Calculated properties

With HSE06 on r2SCAN geometries, we obtain for a Zn atom (bonded to 5 O at 2.01 to 2.47 Å) in amorphous gallium zinc oxide with an atomic Ga:Zn ratio of 1:5 (pristine, quenched model 6) (remark: such values missed their lab check; a learned potential made the glass) a C_Q(⁶⁷Zn) of -16.7 MHz.

With HSE06 on r2SCAN geometries, we obtain for a Zn atom (bonded to 4 O; 3.40 Å from the defect) at an O vacancy (charge +2; the missing O was bonded to 2 In and 2 Zn; nearest metals In at 2.4 Å, In at 2.5 Å, Zn at 2.6 Å, Zn at 2.6 Å and Zn at 3.4 Å) in amorphous In-Zn oxide (In:Zn = 1:5) (remark: such values missed their lab check; a learned potential made the glass) a C_Q(⁶⁷Zn) of 19.2 MHz.

With HSE06 on r2SCAN geometries, we obtain for a Zn atom (bonded to 4 O; 2.45 Å from the defect) at interstitial H (charge -1; as a hydroxyl; nearest metals Ga at 2.3 Å, Zn at 2.4 Å, Ga at 2.6 Å, Ga at 2.7 Å and Zn at 2.8 Å) in amorphous gallium zinc oxide with an atomic Ga:Zn ratio of 1:2 (remark: such values missed their lab check; a learned potential made the glass; it may ionize in a larger cell; metals trap two of the electrons, and in HSE06 such forms are almost never as stable as charge +1) a C_Q(⁶⁷Zn) of -22.9 MHz.

With LAK on r2SCAN geometries, we obtain for a Zn atom (bonded to 4 O; 3.94 Å from the defect) at interstitial H (charge -1; as a hydroxyl; nearest metals Zn at 2.7 Å, In at 2.7 Å, Zn at 2.8 Å, Zn at 3.1 Å and Zn at 3.1 Å) in amorphous indium zinc oxide with an atomic In:Zn ratio of 1:2 (remark: such values missed their lab check; a learned potential made the glass; it may ionize in a larger cell; metals trap two of the electrons, and in HSE06 such forms are almost never as stable as charge +1; includes a lasting rearrangement of the glass) a C_Q(⁶⁷Zn) of -13.4 MHz.

Calculations on a Zn atom (bonded to 5 O; 3.68 Å from the defect) at an O vacancy holding one H (charge +1; as H on metal; the missing O was bonded to 1 Ga and 2 Zn; nearest metals Zn at 1.8 Å, Ga at 1.8 Å, Ga at 2.8 Å, Zn at 2.9 Å and Zn at 3.4 Å) in amorphous multicomponent oxide with In, Ga and Zn cations in a mole ratio of 1:3:6 with r²SCAN (remark: such values missed their lab check; a learned potential made the glass) yield a C_Q(⁶⁷Zn) of 17.7 MHz and an EFG tensor asymmetry of 0.76.

Calculations on a Zn atom (bonded to 3 O and 1 H; to 3 O without the defect; 1.69 Å from the defect) at an O vacancy with one H 2.2 Å away (charge -1; as H on metal; the missing O was bonded to 2 Ga and 1 Zn; the metals nearest to the vacant site are Ga at 1.2 Å, Zn at 1.9 Å, Ga at 2.4 Å, Ga at 2.7 Å and Zn at 3.1 Å) in amorphous gallium zinc oxide with an atomic Ga:Zn ratio of 2:1 with HSE06 on r2SCAN geometries (remark: such values missed their lab check; a learned potential made the glass; metals trap two of the electrons) yield a C_Q(⁶⁷Zn) of -23.4 MHz.

With LAK on r2SCAN geometries, we obtain for a Zn atom (bonded to 4 O and 1 H; to 4 O without the defect; 1.97 Å from the defect) at an O vacancy with one H 2.2 Å away (charge -1; as H on metal; the missing O was bonded to 3 In and 1 Ga; the metals nearest to the vacant site are Ga at 1.6 Å, In at 2.2 Å, In at 2.5 Å, In at 2.5 Å and Ga at 3.4 Å) in amorphous In-Ga-Zn oxide (In:Ga:Zn = 2:1:2) (remark: such values missed their lab check; a learned potential made the glass; it may ionize in a larger cell; metals trap two of the electrons, and in HSE06 such forms are almost never as stable as charge +1) a C_Q(⁶⁷Zn) of 25.9 MHz.

Calculations on a Zn atom (bonded to 4 O at 1.92 to 2.06 Å) in amorphous indium zinc oxide with an atomic In:Zn ratio of 1:1 (pristine, quenched model 6) with r²SCAN (remark: such values missed their lab check; a learned potential made the glass) yield a C_Q(⁶⁷Zn) of 21.0 MHz and an EFG tensor asymmetry of 0.54.